{"compound": "AcTaO₄", "space_group": "I4₁/a", "system": "temperature: 600", "method": "DFT (r2SCAN)", "κ_L,c(600 K) from DFT (r2SCAN) + phonon BTE [W/(m·K)]": 1.66}
{"compound": "orthorhombic Sr₂Ge", "method": "DFT (r2SCAN)", "κ_L,c(600 K) from DFT (r2SCAN) + phonon BTE [W/(m·K)]": 0.75}
{"compound": "stishovite (SiO₂)", "system": "temperature: 600", "method": "DFT (r2SCAN)", "κ_L,c(600 K) from DFT (r2SCAN) + phonon BTE [W/(m·K)]": 50.95}
{"compound": "Zn₂SiS₂", "space_group": "R3m", "system": "temperature: 600", "method": "DFT (r2SCAN)", "κ_L,c(600 K) from DFT (r2SCAN) + phonon BTE [W/(m·K)]": 7.85}